Compound & Case & Functional & Remark & E$_{des}$ of the etch product [eV] \\
\hline
NiF2(110) & reaction Ni(hfac)2* → Ni vacancy + Ni(hfac)2(g) at a top Ni atom (originally bonded to 5 F), 1.20 nm² cell & r²SCAN+rVV10 & not checked against measurements; a structure isn't fully relaxed; another spin state is close in energy; crowded by its periodic images & 4.27 \\
fluorine-passivated α-Al$_{2}$O$_{3}$(0001) with 15.3 fluorine atoms per nm² & reaction Al(acnac)3* → Al vacancy + Al(acnac)3(g) (acnac = 4-iminopent-2-en-2-olate) at a top Al atom (originally bonded to 3 O and 3 F), surface area of 1.37 nm² per cell & r²SCAN+rVV10 & not checked against measurements; a state may be metastable & 1.85 \\
AlF$_{3}$/α-AlF$_{3}$(01-12) with one AlF$_{3}$ unit added & reaction Al(en)* + 3 F* → AlF3(en)(g) (en = ethylenediamine) at the added Al atom (originally bonded to 5 F), surface area of 1.92 nm² per cell & r²SCAN+rVV10 & not checked against measurements & 4.33 \\
(01-12) InF$_{3}$ & reaction In(CF3COO)* + 2 F* → In vacancy + InF2(CF3COO)(g) at a top In atom (originally bonded to 6 F), surface area of 1.17 nm² per cell & ωB97M-V//r²SCAN+rVV10 & not checked against measurements & 5.06 \\
Cl-terminated m-HfO$_{2}$(-111) (9.2 Cl nm⁻²) & reaction Hf(CF3COO)2* + 2 Cl* → Hf vacancy + HfCl2(CF3COO)2(g) at a top Hf atom (originally bonded to 4 O and 3 Cl), surface area of 1.31 nm² per cell & ωB97M-V//r²SCAN+rVV10 & not checked against measurements; includes the strain of a crowded layer; may include a rearrangement of the surface & 3.04 \\
a-GaF$_{3}$ & reaction Ga(HCOO)2* + F* → Ga vacancy + GaF(HCOO)2(g) at a top Ga atom (originally bonded to 5 F), surface area of 1.39 nm² per cell & HSE06-D3(BJ)//r²SCAN+rVV10 & not checked against measurements; one site of one small amorphous model & 2.90 \\
fluorinated m-HfO$_{2}$(-111) with 18.3 F/nm² & reaction Hf(dmae)2* + 2 F* → Hf vacancy + HfF2(dmae)2(g) (dmae = 2-dimethylaminoethoxide) at a top Hf atom (originally bonded to 6 F; already out on the surface, 6.3 Å from its lattice site), with surface reconstruction, 1.31 nm² surface cell & ωB97M-V//r²SCAN+rVV10 & not checked against measurements; includes a rearrangement of the surface; the last uptake includes an O atom's return to its site; the surface has many rebuilt forms, and lower ones may exist; the surface is metastable, as it has a lower form & 3.97 \\
HfF$_{4}$(100) surface with one added formula unit of HfF$_{4}$ & reaction Hf(OCH3)2* + 2 F* → HfF2(OCH3)2(g) at the added Hf atom (originally bonded to 6 F), surface area of 1.52 nm² per cell & rev-vdW-DF2//r²SCAN+rVV10 & not checked against measurements & 1.91 \\